Simulation summary

We ran HSE06 on r²SCAN geometries on a Ga atom (bonded to 6 O; 3.47 Å from the defect) at interstitial H (charge -1; as H on metal; nearest metals Ga at 1.6 Å, Ga at 1.9 Å, Ga at 2.9 Å, Ga at 3.0 Å and Ga at 3.4 Å) in amorphous Ga2O3 (remark: such values missed their lab check; a learned potential made the glass; usually not the lowest form at this charge; includes a lasting rearrangement of the glass) and found that its C_Q(⁷¹Ga) is -19.0 MHz.
When Re at the Mg position (Re_Mg) in periclase (MgO) (BTE-RTA, T = 300 K, q = -1, n_def = 1e20 cm⁻³, carrier-phonon scattering not included) is calculated with PBEsol (partly with r²SCAN force constants) + T-matrix and Boltzmann transport (remark: the same calculation in r2SCAN missed its lab check on dopants that give free carriers; the defect's scattering is probably a little low), the frequency below which phonons contribute 50% of κL is 7.0 THz and the phonon mean free path Λ corresponding to a normalized cumulative thermal conductivity of 50% is 15 nm.
When Co diffusion along the coincidence interface of Rh(111) with β-Si3N4(0001) (matched at 25:3 surface cells, rotated by 30°, Si3N4 strained by 2% and 2%) is calculated with r2SCAN (remark: this method missed its lab check; an idealized interface), the Em of the substitutional Co–Rh vacancy pair along [-101] is 1.80 eV, the Em of the substitutional Co–Rh vacancy pair along [1-21] is 1.80 eV, the cobalt interstitial or interstitialcy migration barrier in the [-101] direction is 1.83 eV and the cobalt interstitial or interstitialcy migration barrier in the [1-21] direction is 1.83 eV.
We ran HISS on a pair made of the N vacancy and P at the Si position (V_N–P_Si) in β-Si3N4 (on N bonded to 3 Si at 1.74 Å on average, magnetization 1 μB per cell at charge +1 and 0 μB per cell at charge 0) (remark: one charge is never the lowest (negative U); such barriers missed their lab check, and real ones can be far lower) and found that its classical barrier to hole trapping by the defect in charge state 0, from configuration-coordinate curves is 0.40 eV and its non-radiative hole-capture barrier by Marcus theory, starting from charge state 0 is 0.22 eV.
We ran HISS on a pair made of H at an interstitial site and Al at the Si position (H_i–Al_Si) in low quartz (SiO2) (M_tot = 0 μ_B at q = 0, M_tot = 1 μ_B at q = -1) (remark: one charge is never the lowest (negative U); such values missed their lab check) and found that its Franck–Condon shift dFC in charge state 0, from the geometry of charge state -1 is 6.27 eV.
We ran rev-vdW-DF2 on CH2CH2OH on Cl-precovered Mo(110) (8.9 Cl/nm²) (in-plane cell area 1.12 nm²) (remark: the layer rearranges into a higher form than its reference, and a lower one may exist) and found that its oxygen–hydrogen bond length in the adsorbate is 1.00 Å.
When Lu:ZrO2 in the antipolar Pbca phase, 6.25 cation% Lu, with compensating V_O on 1.56% of O sites (Zr30Lu2O63 SQS supercell, one configuration, matched to the polar phase's (001) plane at 0% biaxial strain, own lowest-energy orientation) is calculated with LDA (remark: not checked against measurements), the energy relative to the polar orthorhombic Pca2_1 film is -8.3 meV per formula unit.
When Mo at the Zn position (Mo_Zn) in wurtzite ZnO (q = +3, S = 1/2, n_def = 1 × 10²⁰ cm⁻³, no scattering by free electrons or holes) is calculated with r²SCAN + T-matrix and Boltzmann transport (remark: this method missed its lab check on dopants that give free carriers; the defect's scattering is probably a little low; leaves out scattering by the defect's spin or reorientation), the mean phonon-defect scattering rate τ⁻¹ at a frequency of 1.5 THz is 58 ns⁻¹, the mean phonon-defect scattering rate τ⁻¹ at a frequency of 2 THz is 140 ns⁻¹, the mean phonon-defect scattering rate τ⁻¹ at a frequency of 3 THz is 110 ns⁻¹ and the mean phonon-defect scattering rate τ⁻¹ at a frequency of 4 THz is 100 ns⁻¹.
When BCl3 adsorbed on bare amorphous Al2O3 (coverage 0.90 per nm², intact) is calculated with HSE06-D3//r²SCAN+rVV10 (remark: not checked against measurements; one small patch, and a learned potential made the glass; at best metastable, as a reacted form is lower in r2SCAN+rVV10; a bond of the surface opens), the adsorption energy (negative if bound) is -2.19 eV.
We ran rev-vdW-DF2 on the surface reaction Co(CH2CHCH2)(CO)3* → Co(CH2CHCH)(CO)3* + H* over Si-terminated CoSi2(111) with a preadsorbed H density of 8.1 per nm² (in-plane cell area 1.49 nm²) (remark: this method missed its lab check on clean surfaces' barriers; the layer has a lower arrangement that the search missed; the barrier may be far too high, as the path may not begin at the reactant's lowest pose; any barrier to entering the layer is left out) and found that its energy of the activated complex relative to the reactant in the gas phase is -0.32 eV.
When the band of the rock of CH3 bonded to Si (mixed with the antisymmetric Si-C stretch of CH3 bonded to Si; the 3rd highest in wavenumber of 3 such; 3 modes per cell) at the reacting site after the step SiMe3(NMe2) → SiMe3* + NMe2* on O/W(110) (2×1), 0.5 ML in threefold hollow sites (in-plane cell area of 1.1 nm²) is calculated with r²SCAN+rVV10 (remark: the product may have lower forms), the proportion of the band due to the named motion is 68 %.
When a pair made of Sr at the La position and N at the O position (Sr_La–N_O) in hexagonal La2O3 (space group P-3m1) (charge +3, spin 1/2, on the O site with 4 La at a mean 2.39 Å, about C1 symmetry, nucleus: La with 7 O at 2.34 to 2.78 Å, 3.78 Å from the atom with the most spin, mean of 2 alike) is calculated with HSE06 (remark: the isotropic part lacks core polarization), the ¹³⁹La Fermi contact hyperfine coupling is 12.8 MHz and the anisotropic ¹³⁹La hyperfine coupling constant b (A∥ = a + 2b) is 2.60 MHz.
We ran r2SCAN on Bi at the In position (Bi_In) in zinc-blende InP (M_tot = 0 μ_B at q = +2, M_tot = 1 μ_B at q = +1) (remark: this method missed its lab check) and found that its charge-state transition level (+2/+1) referenced to the VBM is 0.02 eV and its charge-state transition level (+2/+1) under the CBM is 1.01 eV.
We ran HISS on a pair made of La at the Hf position and C at the O position (La_Hf–C_O) in m-HfO2 (on O bonded to 4 Hf at 2.20 Å on average, magnetization 1 μB per cell at charge 0 and 0 μB per cell at charge -1) (remark: the host also self-traps holes; such barriers missed their lab check, and real ones can be far lower) and found that its classical barrier to hole trapping by the defect in charge state -1, from configuration-coordinate curves is 1.57 eV and its non-radiative hole-capture barrier by Marcus theory, starting from charge state -1 is 1.47 eV.
We ran HSE06 on an O vacancy near the interface of amorphous La2O3 on amorphous SiO2 (3.1 Å into the amorphous La2O3 from interface 1, at a site bonded to 4 La) (remark: one site in one model; a charge may be bound only by the small cell) and found that its total spin moment in charge state -1 is 1 μB, its d(La–La), shortest across the vacancy in the -1 charge state is 3.81 Å and its largest atomic Hirshfeld spin population, on La, charge state -1 is 0.28 μB.
When a shorted SrNbO3(001)/PbTiO3(001)/SrNbO3(001) MFM stack (tetragonal P4mm ferroelectric, NbO2 electrode termination) (17 cation planes thick, ending in PbO, cubic perovskite SrNbO3 strained to fit the film, started as one domain, polarity named as it started) is calculated with r²SCAN+rVV10 (remark: not checked against measurements; the film split into two opposed domains, so its polarization and field are only means; the relaxation didn't fully converge; sensitive to the k-mesh; sensitive to spin; carriers spilled into the film in r2SCAN+rVV10, so barriers and fields reflect a pinned band edge, not the interface; rough, as the potential in the film isn't linear), the electric flux density at the center of the film is 23.3 μC/cm².
We ran HSE06 (partly with r²SCAN force constants) + T-matrix and Boltzmann transport on Rh at the Ge position (Rh_Ge) in zinc-blende Ge0.5Si0.5 (ordered model, charge q = 0, spin moment 1 μB) (remark: the same calculation in r2SCAN missed its lab check; leaves out scattering by the defect's spin or reorientation; rough, as its electronic state depends on the k-points; the real, disordered material conducts heat much less well) and found that its κ_lat(300 K) at a defect concentration of 1×10¹⁷ cm⁻³ is 129 W/m·K, its κ_lat(300 K) at a defect concentration of 1×10¹⁸ cm⁻³ is 115 W/m·K, its kL (300 K, defect conc. 1e19 cm⁻³) is 77.8 W/m·K, its κL at 300 K with 1 × 10²⁰ defects/cm³ is 29.8 W/m·K and its lattice thermal conductivity at 300 K for a defect concentration of 1 × 10²¹ cm⁻³ is 7.19 W/m·K.
When N trapped at a vacancy of C in Ta2C (space group P-3m1) (N next to 6 Ta, including the vacancy's formation, N taken from NH3 with release of H2, removed C referred to the pure element) is calculated with r2SCAN (remark: not checked against measurements), the dissolution energy neglecting zero-point vibrations is 0.21 eV and the solution energy E_sol including zero-point energy is -0.21 eV.
When the reaction SiH3CH3* → SiH2CH3* + H* on Co/Si-terminated CoSi(100) precovered with 0.6 iPr-dad per nm² (1.56 nm² cell, iPr-dad: 1,4-diisopropyl-1,4-diazabutadiene) is calculated with optB88-vdW//rev-vdW-DF2 (remark: the same calculation in rev-vdW-DF2 missed its lab check on clean surfaces' barriers), the activation energy of the reverse reaction from the separately adsorbed products is 0.68 eV and the energy of the activated complex relative to the reactant in the gas phase is -0.95 eV.
When the C vacancy (V_C) near the SiO2/4H-SiC(1-100) interface (on the 4H-SiC side, 3.7 Å from interface 1, site with 4 Si nearest neighbors) is calculated with HSE06 (remark: one site in one model; this method missed its lab check), the ε(-1/-2) − E_VBM, 4H-SiC is 2.81 eV, the -1/-2 ionization level below the CBM of 4H-SiC is 0.32 eV, the (-1/-2) charge transition level above the a-SiO2 VBM is 4.97 eV and the (-1/-2) charge transition level below the CBM of amorphous SiO2 is 2.51 eV.
When the reaction Ni(iPr-amd)* → Ni* + iPr-amd* on Al-terminated NiAl(100) (iPr-amd: N,N'-diisopropylacetamidinate) is calculated with harmonic transition-state theory on r²SCAN+rVV10//rev-vdW-DF2 (remark: the same calculation in rev-vdW-DF2 missed its lab check on barriers; no saddle was found on the path), the log₁₀ of the forward rate constant kf (s⁻¹) at 200 °C is 4.8, the log₁₀ of the forward rate constant kf (s⁻¹) at 300 °C is 6.4, the log₁₀ of the forward rate constant kf (s⁻¹) at 400 °C is 7.6 and the log10 of the reverse reaction rate per site in s⁻¹ at unit coverages and 300 °C is 4.5.
When the gas-phase oxidative addition of CH3OH to Ir(Me-amd)(CO) to give IrH(Me-amd)(CH3O)(CO) (Me-amd: N,N'-dimethylacetamidinate) is calculated with PW6B95-D3(BJ)//ωB97X-D3(BJ) (remark: the same calculation in ωB97M-V missed its lab check on transition metals' reaction enthalpies), the ΔHr(T = 298 K) is -119.9 kJ/mol.
When a free-standing (001) film of 6 cation layers cut from antipolar orthorhombic (Pbca) HfO2 (indexed on a 10.0 × 5.2 × 5.0 Å cell, bare, doped with 1 Al for Hf and 1 interstitial H per 52 Å² cell, dopants in the second cation layer) is calculated with one-shot HSE06 on r²SCAN+rVV10 orbitals and geometries (remark: not checked against measurements; includes a lasting rearrangement of the host; includes a move of the H to the surface), the reaction energy for Al doping that consumes corundum and H2O and yields monoclinic HfO2 is -0.604 eV per Al.
When an N atom (bonded to 5 Ta at 2.11 to 2.34 Å and 1 Hf at 2.51 Å; 3.0 Å from the defect's centre; 0.4 Å outside the electrode's outer plane) at H on O's site (1.9 Å into the amorphous HfO2 from the electrode's outer plane) in a stack of TaN(001)/a-HfO2/TaN(001) MIM structure with 4.8 added oxygen atoms per nm² is calculated with PBEsol ΔSCF on r²SCAN geometries (remark: atoms' shifts narrowly missed their lab check; one small model of the interface; the stack has a lower, rebuilt form; includes a wider rearrangement of the stack; atoms move off their sites), the ΔBE (N 1s, same atom, with defect minus without) is 0.59 eV, the initial-state contribution to the N 1s core-level shift relative to the same atom without the defect is 0.57 eV and the ΔEB^final(N 1s), screening term only, vs. the same atom without the defect is 0.02 eV.
When the aqueous oxidation of the Si-H bond of SiH2(CH3)-H (a cluster model of hydrogen-rich SiC or SiCO) by H2O2 (3 further explicit waters, etchant at 1 mol/L, one-step oxidation) is calculated with r²SCAN-D4/SMD//B3LYP-D4 (remark: this method missed its lab check), the activation free energy at 25 °C (largest rise from the reactants or any earlier minimum) is 104.9 kJ/mol and the log10 of the per-bond transition state theory rate in s⁻¹ at 25 °C in 1 M etchant is -5.6.
When a pair made of the N vacancy and Mn at the Ga position (V_N–Mn_Ga) in wurtzite GaN (charge +1, spin 2, about Cs symmetry, nucleus: Ga with 4 N at 1.93 to 1.98 Å, 3.12 Å from the atom with the most spin, mean of 2 alike) is calculated with PBEsol on HSE06 geometries (remark: the isotropic part lacks core polarization), the isotropic hyperfine parameter a(⁶⁹Ga) is 9.96 MHz and the ⁶⁹Ga anisotropic hyperfine parameter b (A∥ = a + 2b) is 0.70 MHz.
We ran r²SCAN with half a core hole on an O atom (neighbours Ga at 1.82 Å (which has 4 O), Zn at 1.93 Å (4 O), Zn at 1.93 Å (5 O)) in a-In–Ga–Zn–O with cation ratio In:Ga:Zn = 1:3:6 (quenched sample no. 6, free of defects, convolved with a 1 eV broadening function, energies calibrated on the observed peak of ZnO) (remark: such values missed their lab check; a learned potential made the glass) and found that its O K-edge XANES onset energy at σ = 0.25 Mb is 532.25 eV, its O K-edge XAS intensity-weighted average energy (IWAE, 528–548 eV) is 539.15 eV, its O K-edge NEXAFS peak position (1st of 4) is 534.7 eV, its energy of the 2nd of 4 peaks in the O K-edge XANES is 540.5 eV, its E_peak (O K-edge absorption, peak 3 of 4) is 543.4 eV and its O K-edge XANES peak energy (peak 4 of 4) is 546.5 eV.
When an O atom (bonded to 1 In and 2 Ga at 1.82 to 2.18 Å) in a-In–Ga–Zn–O with cation ratio In:Ga:Zn = 2:3:1 (defect-free, melt-quenched sample 6) is calculated with r²SCAN with semicore states (remark: such values missed their lab check; a learned potential made the glass), the C_Q(¹⁷O) is 3.75 MHz.
We ran r²SCAN + Landauer transport on copper substituted for nickel at the (011) twin boundary in MnP-structured NiSi (1.51 solute atoms/nm²) (remark: this method missed its lab check on pure metals' clean boundaries; may not be converged) and found that its segregation-induced change in GB specific resistance is -0.11 fΩ m², its resistance-area product is 1.73 fΩ m², its mean electron reflection probability is 49.4 % and its Landauer conductance per unit cross-sectional area is 0.2852 ×10¹⁵ S/m².
We ran LAK on r²SCAN geometries on an O atom (bonded to 2 In and 1 Ga; to 3 In and 1 Ga without the defect; 3.21 Å from the defect) at an O vacancy (charge +2; the missing O was bonded to 4 In; nearest metals In at 2.2 Å, In at 2.4 Å, In at 2.7 Å, In at 2.7 Å and In at 3.3 Å) in a-InGaO (In:Ga = 3:1) (remark: such values missed their lab check; a learned potential made the glass; includes a lasting rearrangement of the glass) and found that its C_Q(¹⁷O) is -4.07 MHz.
We ran rev-vdW-DF2//r²SCAN+rVV10 on the etch step (*Ge)3Ge(CH3) + HF(g) → (*Ge)2GeF(CH3) + *GeH (HF breaking the Ge-Ge back bond) on Ge(111), with one H on each top Ge atom (1.25 nm² cell) (remark: r2SCAN+rVV10 missed its lab check on barriers) and found that its E(TS) − E(adsorbed state) is 1.96 eV, its apparent activation barrier relative to the separated reactants is 1.81 eV and its Eb,rev is 1.22 eV.
We ran r2SCAN on diffusion of the N vacancy along the Σ5 (310)[001] symmetric tilt grain boundary in rock-salt ZrN (remark: not checked against measurements; the host has moments that may be an artifact) and found that its segregation energy relative to the same defect in bulk ZrN (negative = favourable) is -0.31 eV.